Calculated properties

Q: What does HSE06 give for Au_Hf in monoclinic HfO2 (P2_1/c) (charge +2, spin 1/2, about C1 symmetry, nucleus: Hf with 7 O at 2.01 to 2.29 Å, 2.19 Å from the atom with the most spin, mean of 2 alike)?
A: The net spin on the atom (in its Voronoi cell) is -0.010 electrons, the net p spin on the atom (in its PAW sphere) is -0.001 electrons and the net d spin on the atom (in its PAW sphere) is -0.009 electrons.

Task: estimate the PBEsol on HSE06 geometries result for Fe_i in Si (charge 0, spin 1, about Td symmetry, nucleus: Si with 4 Si at 2.34 to 2.36 Å, 4.74 Å from the atom with the most spin, mean of 4 alike).
Answer: net spin on the atom (in its Voronoi cell) 0.003 electrons

Task: estimate the r2SCAN on HSE06 geometries result for the Mg_Si-H_i complex in 4H-SiC (P6_3mc) (4H polytype, charge +1, spin 1, on the quasi-cubic site of Si, about Cs symmetry, nucleus: C with 3 Si at 1.85 to 1.87 Å and 1 Mg at 2.13 Å, with the most spin, mean of 2 alike).
Answer: net spin on the atom (in its Voronoi cell) 0.383 electrons

Q: What does r2SCAN on HSE06 geometries give for As on Si's site in β-Si3N4 (P63/m) (charge -2, spin 1/2, about C1 symmetry, nucleus: Si with 4 N at 1.70 to 1.75 Å, 2.7 Å from the atom with the most spin) (remark: this charge is never the stable one)?
A: The net spin on the atom (in its Voronoi cell) is 0.032 electrons.